DFT results

ZrMo2O8 (zirconium(IV) molybdate) (P-31c); r²SCAN+rVV10; magnetization M: 0.00 μ_B/atom
LiPdH (P4/mmm); DFT-r2SCAN; magnetization M: 0.00 μ_B/atom
BaCd2O3 (Imm2), carriers: electrons; HSE06 with spin-orbit coupling where it matters, over all directions; electron effective mass m*: 0.29 m_e
monoclinic aluminium niobate; a calculation of effective masses (r²SCAN on HSE06's structure, without spin-orbit coupling); DOS effective mass of electrons mde: 3.49 m_e; density of states effective mass of holes mdh: 6.92 m_e; average effective mass of holes: 4.28 m_e; minimum interband spacing to the next-higher band over near-edge electron states: 0.34 eV; minimum directional electron effective mass: 0.69 m_e; energy of the lowest opposite-spin conduction state above the conduction band minimum: 0.00 eV
ScV2O6 (Cm); r²SCAN+U (remark: without LO-TO splitting); highest phonon wavenumber at q = 0 (without LO–TO splitting): 882 cm⁻¹
Pb2In3Cl7 (Cmc21), (111) surface; DFT-r2SCAN (remark: perhaps lowered by a distortion); surface energy σ: 0.13 J m⁻²
Ag3SiS4 (Pmn2_1), spin-orbit: if heavy; isotropic Eliashberg theory in r²SCAN; isotropic Eliashberg Tc: 2.9 K
defect chalcopyrite CdAl2Se4 (I-4), (101) surface; r²SCAN+rVV10 (remark: may be polar); surface energy σ: 0.63 J m⁻²